Task: estimate the r²SCAN result for Ba3Zn2In2Sn4 (P-3m1).
Answer: minimum Zn–Sn interatomic distance 2.76 Å, minimum In–Sn interatomic distance 2.89 Å and minimum Ba–Sn interatomic distance 3.52 Å

Task: estimate the r²SCAN result for Ca2Au3Al4Ge (P-4m2).
Answer: minimum Au–Al interatomic distance 2.48 Å, minimum Al–Ge interatomic distance 2.61 Å and minimum Ca–Al interatomic distance 3.30 Å

Q: What does r²SCAN give for Cs4AgAu3 (Pmm2)?
A: The minimum Ag–Au interatomic distance is 2.85 Å, the first-neighbor distance r(Au–Au) is 2.93 Å, the minimum Cs–Ag interatomic distance is 3.59 Å and the minimum Cs–Au interatomic distance is 3.59 Å.

Q: What does r²SCAN+rVV10 give for Cs4IrH6 (R-3c)?
A: The minimum Ir–H interatomic distance is 1.69 Å and the minimum Cs–H interatomic distance is 3.06 Å.

Q: What does r²SCAN give for Mg3Ag2Au (P4/mmm)?
A: The minimum Mg–Au interatomic distance is 2.82 Å and the minimum Mg–Ag interatomic distance is 2.86 Å.

Q: What does r²SCAN give for Sr2Zn3SnGe4 (P-4m2)?
A: The minimum Zn–Ge interatomic distance is 2.50 Å, the minimum Sn–Ge interatomic distance is 2.72 Å and the minimum Sr–Ge interatomic distance is 3.35 Å.

Q: What does r²SCAN+U give for Tutton's salt Rb2Ni(SO4)2·6H2O?
A: The minimum H–O interatomic distance is 0.98 Å, the minimum S–O interatomic distance is 1.48 Å, the minimum Ni–O interatomic distance is 2.03 Å and the minimum Rb–O interatomic distance is 2.86 Å.

Q: What does r²SCAN give for Cs4MgCdPb2 (C2/m)?
A: The minimum Mg–Pb interatomic distance is 2.83 Å, the minimum Cd–Pb interatomic distance is 2.85 Å and the first-neighbor distance r(Cs–Cs) is 4.11 Å.

Task: estimate the r²SCAN result for AgAu6Zn4 (I-42m).
Answer: minimum Au–Zn interatomic distance 2.55 Å and minimum Ag–Au interatomic distance 2.67 Å

Task: estimate the r²SCAN result for HfRuIr6 (P4/mmm).
Answer: first-neighbor distance r(Ir–Ir) 2.65 Å, minimum Ru–Ir interatomic distance 2.70 Å and minimum Hf–Ir interatomic distance 2.76 Å

Task: estimate the r²SCAN result for MgZnGa2 (P4/mmm).
Answer: first-neighbor distance r(Ga–Ga) 2.88 Å and minimum Mg–Zn interatomic distance 2.88 Å

Q: What does r²SCAN+U give for CoAlPaO6 (P312)?
A: The minimum Co–O interatomic distance is 1.87 Å, the minimum Al–O interatomic distance is 1.89 Å and the minimum Pa–O interatomic distance is 2.19 Å.

Q: What does r²SCAN give for BaAgAl2 (R-3m)?
A: The minimum Ag–Al interatomic distance is 2.65 Å and the minimum Ba–Al interatomic distance is 3.62 Å.

Task: estimate the r²SCAN result for Fe2IrPt (I4/mmm).
Answer: minimum Fe–Ir interatomic distance 2.64 Å and minimum Fe–Pt interatomic distance 2.64 Å

Task: estimate the r²SCAN result for Y4Ni2C5 (Pmm2).
Answer: first-neighbor distance r(C–C) 1.39 Å, minimum Ni–C interatomic distance 1.93 Å and minimum Y–C interatomic distance 2.38 Å

Q: What does r²SCAN give for Rb3NaIrO6 (R-3c)?
A: The minimum Ir–O interatomic distance is 1.88 Å, the minimum Na–O interatomic distance is 2.40 Å and the minimum Rb–O interatomic distance is 2.83 Å.